Calculated properties

With HSE, we obtain for Al in an interstitial position (Al_i) in diamond cubic Si [Fd-3m, #227] (charge +2, spin 1/2, about Td symmetry, nucleus: Si with 4 Si at 2.35 to 2.36 Å, 4.73 Å from the atom with the most spin, mean of 4 alike) a Voronoi spin population of the atom of 0.001 electrons and a spin-up minus spin-down s occupation in the atom's PAW sphere of 0.001 electrons.